Calculated properties

Within LAK, GdYPt2Sn2 (R3m) (remark: doubtful: it includes the strain energy of another functional's geometry) is found to have a ΔEf of -1.0 eV per atom.

Within PW91, TaNbCo6 (P4/mmm) is found to have a near-Fermi-level density of states (DOS, window half-width ≈ 0.2 eV) of 0.910 states/eV per atom.